Calculated properties

According to BLYP+D3, C28H24N2O4Se4 [P-1, no. 2] (remark: doubtful: it includes the strain energy of another functional's geometry) has an energy of formation of -0.13 eV per atom.
At the OFR2 level, ordered CaTe0.8Se0.2 [C2/m, no. 12] (remark: doubtful: it includes the strain energy of another functional's geometry) shows an energy of formation of -1.83 eV per atom.
At the RPA@r²SCAN level, MoTaN2 [Pmm2, no. 25] shows an energy of formation of -0.79 eV per atom.
At the DFT (PBEsol) level, TiCo7 [P-6m2] (remark: doubtful) shows an energy of formation of -0.09 eV per atom.
According to hybrid DFT (HSE06), Al4Hf5 [P63/mcm, no. 193] has an energy of formation of -0.37 eV per atom.
At the MS0 level, Al2NbZr3C2 [P-3m1, no. 164] (P-3m1 ordering, 0% unlike pairs) (remark: doubtful: it includes the strain energy of another functional's geometry) shows an energy of formation of -0.66 eV per atom.
According to DFT (r2SCAN), Y4Au3Zn [P4/mmm] has an energy of formation of -0.81 eV per atom.
According to PET-OMat-S (machine-learned potential), Rh8AgAu [P2/m] has an energy of formation of 0.08 eV per atom.
At the DFT (r2SCAN) level, TiCu2Sr2Se5 [C2/m, no. 12] shows an energy of formation of -1.35 eV per atom.
According to DFT (PBEsol), BiLu5Te4 [Immm, no. 71] has an energy of formation of -1.05 eV per atom.
According to RPA@r²SCAN, Al2NP [Pmn21, no. 31] has an energy of formation of -0.93 eV per atom.
At the rev-vdW-DF2 level, MoTa2Se3Te3 [P3m1] shows an energy of formation of -0.47 eV per atom.
At the r²SCAN+D3(BJ) level, Au2BaF12 [P-4m2, no. 115] shows an energy of formation of -1.68 eV per atom.
At the SevenNet-l3i5 (machine-learned potential) level, GeSc2Te4 [R-3m, no. 166] (remark: doubtful: it includes the strain energy of another functional's geometry) shows an energy of formation of -0.32 eV per atom.
At the r²SCAN+D3(BJ) level, ordered In0.6Al0.4P [R-3m, no. 166] (remark: doubtful: it includes the strain energy of another functional's geometry) shows an energy of formation of -0.20 eV per atom.
According to hybrid DFT (HSE06), Nb2MnS4Se2 [P3m1, no. 156] (moments aligned ferromagnetically) (remark: doubtful: it includes the strain energy of another functional's geometry) has an energy of formation of -0.90 eV per atom.